DFT results

At the HSE06 level, MnCr2Se4 (C2/m) shows a calculated minimum vertical gap between the valence and conduction bands of 1.30 eV.